Calculated properties

crystal, system, functional, remark, result
"tetragonal (P42/nmc) ZrO2 with Si on 12.5% of the cation sites, with the dopants filling adjacent cation planes in turn, normal to the polar phase's c axis", "stress-free, Zr28Si4O64 cell", DFT-PBEsol, "the same calculation in r2SCAN+rVV10 missed its lab check; the tetragonal cell is distorted, and is tetragonal only on average", "orientationally averaged static dielectric constant, clamped cell 33.4; lowest principal low-frequency permittivity at constant strain, electronic plus ionic 20.5; ε2^S (static, ε1^S ≤ ε2^S ≤ ε3^S, principal values) 36.8; highest principal static k value at fixed strain 42.8"
perovskite SrTiO3 with 2 Y for Sr and 1 Sr vacancy in 8 formula units, "lowest arrangement found, stress-free, space group Pmm2, pseudocubic axes a ≤ b ≤ c, single domain at 0 K and fixed strain", DFT-PBEsol, "the same calculation in r2SCAN+rVV10 missed its lab check; the cell is polar, so this may be a frozen ferroelectric's response; omits the quantum motion that keeps real SrTiO3 non-polar", mean static relative permittivity 60.5; static relative permittivity along the a axis 76.4; static dielectric tensor component εbb 81.6; static dielectric constant along c 23.4
Nd-substituted polar orthorhombic HfO2 with Nd on 6.25% of cation sites and 1.56% of the O sites vacant to compensate it, "(111) film at -2% biaxial strain, one quasi-random Hf30Nd2O63 cell", DFT-PBEsol, not checked against measurements, "orientationally averaged static dielectric constant, clamped cell 22.4; clamped out-of-plane dielectric constant of the film (static) 24.4; orientationally averaged ε∞ 5.09; ε11^S (static, a = long axis) 19.7; ε22^S (static) 23.7; static dielectric constant along the polar c axis at fixed strain 23.8"
monoclinic P21/c ZrO2 co-doped with Ca (3.12%) and Mo (3.12%) on the cation sublattice, "stress-free, one quasi-random Zr30CaMoO64 cell", DFT (LDA), -, "orientationally averaged static dielectric constant, clamped cell 20.2; lowest principal low-frequency permittivity at constant strain, electronic plus ionic 16.4; ε2^S (static, ε1^S ≤ ε2^S ≤ ε3^S, principal values) 21.2; highest principal static k value at fixed strain 23.1"
polar orthorhombic (Pca21) Hf0.75Zr0.25O2 with uncompensated vacancies on 3.12% of the O sites, "stress-free, one quasi-random Hf24Zr8O62 cell", DFT (LDA), not checked against measurements, "orientationally averaged static dielectric constant, clamped cell 22.2; orientationally averaged ε∞ 5.75; ε11^S (static, a = long axis) 19.8; ε22^S (static) 24.3; static dielectric constant along the polar c axis at fixed strain 22.4"
"magnesium-doped ZrO2, monoclinic P21/c polymorph, 6.25% cation-site substitution, 3.12% of O sites vacant as compensation", "stress-free, one quasi-random Zr30Mg2O62 cell", hybrid DFT (HSE06), -, "orientationally averaged static dielectric constant, clamped cell 18.5; lowest principal low-frequency permittivity at constant strain, electronic plus ionic 16.2; ε2^S (static, ε1^S ≤ ε2^S ≤ ε3^S, principal values) 19.2; highest principal static k value at fixed strain 20.1"
monoclinic P21/c ZrO2 co-doped with Ga (3.12%) and Ta (3.12%) on the cation sublattice, "stress-free, one quasi-random Zr30GaTaO64 cell", DFT (LDA), -, "orientationally averaged static dielectric constant, clamped cell 19.8; lowest principal low-frequency permittivity at constant strain, electronic plus ionic 16.2; ε2^S (static, ε1^S ≤ ε2^S ≤ ε3^S, principal values) 20.7; highest principal static k value at fixed strain 22.5"
Sr-substituted polar orthorhombic Hf0.5Zr0.5O2 with Sr on 6.25% of cation sites and 3.12% of the O sites vacant to compensate it, "(111) film at -2% biaxial strain, one quasi-random Hf15Zr15Sr2O62 cell", DFT (LDA), not checked against measurements, "orientationally averaged static dielectric constant, clamped cell 25.5; clamped out-of-plane dielectric constant of the film (static) 28.3; orientationally averaged ε∞ 5.20; ε11^S (static, a = long axis) 21.7; ε22^S (static) 23.5; static dielectric constant along the polar c axis at fixed strain 31.4"
polar orthorhombic (Pca21) Hf0.5Zr0.5O2 with Ga on 9.38% of the cation sites and V on 9.38% of the cation sites, "stress-free, one quasi-random Hf13Zr13Ga3V3O64 cell", DFT-PBEsol, -, "orientationally averaged static dielectric constant, clamped cell 32.6; ε11^S (static, a = long axis) 30.0; ε22^S (static) 33.2; static dielectric constant along the polar c axis at fixed strain 34.7"
monoclinic (P21/c) Hf0.5Zr0.5O2 with S on 6.25% of the anion sites, "stress-free, one quasi-random Hf16Zr16O60S4 cell", DFT (LDA), -, "orientationally averaged static dielectric constant, clamped cell 20.6; lowest principal low-frequency permittivity at constant strain, electronic plus ionic 17.2; ε2^S (static, ε1^S ≤ ε2^S ≤ ε3^S, principal values) 21.1; highest principal static k value at fixed strain 23.5"
polar Pca2₁ phase of ZrO2 with 12.5 cat.% Ce, "(001) film at +2% biaxial strain, one quasi-random Zr28Ce4O64 cell", DFT-PBEsol, not checked against measurements, "orientationally averaged static dielectric constant, clamped cell 32.3; clamped out-of-plane dielectric constant of the film (static) 34.6; orientationally averaged ε∞ 5.83; ε11^S (static, a = long axis) 26.2; ε22^S (static) 36.0; static dielectric constant along the polar c axis at fixed strain 34.6"
"iron-doped HfO2, monoclinic P21/c polymorph, 6.25% cation-site substitution, 1.56% of O sites vacant as compensation", "stress-free, one quasi-random Hf30Fe2O63 cell", hybrid DFT (HSE06), -, "orientationally averaged static dielectric constant, clamped cell 17.3; lowest principal low-frequency permittivity at constant strain, electronic plus ionic 15.0; ε2^S (static, ε1^S ≤ ε2^S ≤ ε3^S, principal values) 17.8; highest principal static k value at fixed strain 18.9"